First-principles data

bare Cu2O(111), surface O atom (bonded to H and 3 Cu; 0.3 Å below the adsorbate-free surface's top heavy atom) beside reacted hexafluoroacetylacetone (enol) (split into C5HF6O2 (on Cu) and H (on O)), coverage 0.81 per nm² by r2SCAN+rVV10 (remark: another termination may be more stable; the surface is metastable, as it has a lower form; includes a rearrangement of the slab; other products may be lower) → bond length O-H 0.97 Å, shortest bond length O-Cu 1.85 Å, longest bond length O-Cu 1.98 Å
2H-tungsten diselenide [P63/mmc], O-H pair (O_Se–H_i), 2H phase, experimental lattice constants, charge state 0, C_3v symmetry by HSE06 hybrid DFT → bond length O-H (at the defect, 72-site cell, one k-point) 0.984 Å
hydroxylated anatase TiO2(001), with 4.7 terminal OH per nm², O atom (in C8H19O3Ti; bonded to H and Ti, and to Ti of the surface; donating an H bond to O) of the adsorbed product of the step O-Ti(OtBu)3* + H2O → O-Ti(OH)(OtBu)2* + tBuOH (earlier: Ti(OtBu)4 binds at O-H and loses OtBu as tBuOH), coverage 0.78 per nm² by r2SCAN+rVV10 (remark: the real surface's full reconstruction is left out; the product may have lower forms) → bond length O-H 0.97 Å, bond length O-Ti 2.12 Å, bond length O-Ti (to the surface) 2.01 Å, hydrogen-bond length from H to its acceptor (donated to O) 2.20 Å, height above the adsorbate-free surface's top heavy atom -1.1 Å
AlN(0001) surface with 3/4 of the topmost Al atoms terminated by OH and the remaining 1/4 by H2O, surface O atom (bonded to H and Al; accepting an H bond from N, donating an H bond to O; level with the adsorbate-free surface's top heavy atom) beside reacted HNMe2 (turned into C2H8N (with H from the slab, with no bond to the surface)), 1.00 nm⁻² coverage by r2SCAN+rVV10 (remark: the slab has an unscreened polarization field; the surface is metastable, as it has a lower form; other products may be lower) → bond length O-H 0.98 Å, bond length O-Al 1.75 Å, hydrogen-bond length from H to its acceptor (donated to O) 1.81 Å, hydrogen-bond length from H to its acceptor (accepted from N) 1.49 Å